First-principles data

H-passivated Si(100)-2×1 (one H on every dimer atom) after H-to-F exchange at an areal density of 5.1 nm⁻², recoil ejection of SiF from the surface, 1.18 nm² cell, 0 K, one simulation of a 8.61 eV kick along the outward normal to the whole SiF unit, which is anchored by 3 Si-Si bonds and whose Si sits 1.52 Å below the top atom by r2SCAN molecular dynamics → restoring force on SiF at 8.8 fs 3.38 eV/Å, restoring force on SiF at 19.3 fs 4.50 eV/Å, restoring force on SiF at 29.8 fs 2.57 eV/Å, restoring force on SiF at 44.8 fs 1.21 eV/Å, restoring force on SiF at 61.3 fs 1.09 eV/Å, restoring force on SiF at 79.3 fs 1.03 eV/Å